According to TM, Cd$_{3}$MnS$_{3}$Se (space group P4/mmm) (remark: not the ground state) has a net magnetic moment μ of 0.6 Bohr magnetons per atom.
According to DFT-HSE06, HgIn$_{2}$O$_{4}$ (space group Fd$\bar{3}$m) has a bulk modulus B of 146 GPa.
At the DFT-r2SCAN level, ZrTa$_{3}$CrN$_{5}$ (space group R3m) shows a spin polarization P close to the Fermi level of 12.98 %.
According to GAM, NdAlSi$_{2}$ (space group P$\bar{3}$m1) (+0.8% (0001) biaxial strain) has a net magnetic moment μ of 0.9 Bohr magnetons per atom.
According to DFT-PBEsol, TlCu3Se2 (space group C2/m) (+3% biaxial strain in the (001) plane, other dimensions held) has a strain energy of 10.85 meV atom⁻¹ and an avg. in-plane stress (+ = tension) of 2.770 GPa.
At the r2SCAN-L level, SrScAg$_{2}$Ga$_{2}$ (space group P$\bar{3}$m1) (+1.5% strain applied along the [0001] axis) shows a V/N of 23 Å3/atom.
At the SevenNet-l3i5+D3(BJ) (machine-learned potential) level, C3H5P3O8 (space group Cmc21) shows a formation energy per atom of -1.1 eV atom⁻¹.
At the PBEsol+DMFT level, TiVO$_{4}$ (space group P$\bar{4}$2$_{1}$m) shows a largest screened d-shell local moment in the paramagnetic phase of 0.835 μ_B, a maximum equal-time d-shell moment of 1.555 μ_B and a m*/m$_{band}$ of 2.580.
According to DFT-PBEsol, Cs2CuAuCl2Br4 (space group I4/mmm) (-3% uniaxial strain along [100], other dimensions held) has an effective mass of electrons of 0.21 m0.
According to DFT-HSE06, Sc$_{5}$AgS$_{8}$ (space group F$\bar{4}$3m) (+0.5% (111) biaxial strain) has an a of 10.76 angstrom, a crystallographic density D$_{x}$ of 3.143 g/cm^3, a ⟨d$_{NN}$⟩ of 2.505 angstrom, a minimum first-shell distance around Sc of 2.470 angstrom, a longest Sc–neighbour distance in the first coordination sphere of 2.671 angstrom and a strain along the (111) plane normal of -0.478 %.
According to DFT-r2SCAN, CrAl$_{3}$ (space group I4/mmm) has a V/N of 15 Å3/atom.
At the DFT-PBEsol level, 6H hexagonal perovskite Ba$_{3}$SrTa$_{2}$O$_{9}$ shows an effective mass of electrons of 1.45 m0.
According to PET-MAD-S 1.6 (machine-learned potential), Ag$_{2}$CuSiSTe$_{3}$ (space group Cm) has a lowest optical phonon frequency at Γ (imaginary shown as negative) of 35.34 1/cm.
At the PET-OMat-S (machine-learned potential) level, Mn$_{2}$Ga$_{2}$Si (space group P$\bar{3}$m1) ((0001) in-plane biaxial strain of -3%, no out-of-plane cell relaxation) shows a strain energy of 22.17 meV atom⁻¹ and an avg. in-plane stress (+ = tension) of -8.457 GPa.
At the PET-OMat-S (machine-learned potential) level, ZrGeSi$_{4}$N$_{8}$ (space group I$\bar{4}$) shows a lowest optical phonon frequency at Γ (imaginary shown as negative) of 85.80 1/cm.
Experimentally, LaAlO3 (R-3c) has a = 3.793 Å (perovskite, pseudocubic perovskite cell) and a density of 6.532 g/cm³ (perovskite, from unit-cell volume). At the DFT-r2SCAN level, rhombohedral LaAlO3 (space group R-3c) shows an a of 5.364 angstrom, a unit-cell edge length c of 13.10 angstrom, a crystallographic density D$_{x}$ of 6.530 g/cm^3, a ⟨d$_{NN}$⟩ of 2.025 angstrom, a minimum first-shell distance around La of 2.521 angstrom and a longest La–neighbour distance in the first coordination sphere of 2.843 angstrom.